Simulation summary

reaction CH3C(O)2CHC(CH2)O* + O* → CH3C(O)2CHC(CH)O* + OH* on the Mo(110) surface | rev-vdW-DF2 (remark: this method missed its lab check) | ΔE‡ from the separately adsorbed reactants 1.52 eV
reaction CH2CHCCHCHCHC* + O* → CHCHCCHCHCHC* + OH* on the Rh(111) surface | rev-vdW-DF2 (remark: this method missed its lab check) | ΔE‡ from the separately adsorbed reactants 1.34 eV
the reaction cyclo[C(C(CH3)2)CHCHC(CH2)CHCH]* + O* → cyclo[C(C(CH2)(CH3))CHCHC(CH2)CHCH]* + OH* on Ru(0001) | rev-vdW-DF2 (remark: this method missed its lab check; the barrier may be too low, as DFT didn't follow the whole path) | ΔE‡ from the separately adsorbed reactants 1.39 eV
reaction CHCHCHCCCHO* + O* → CCHCHCCCHO* + OH* on the Ir(211) surface | rev-vdW-DF2 (remark: this method missed its lab check) | ΔE‡ from the separately adsorbed reactants 1.74 eV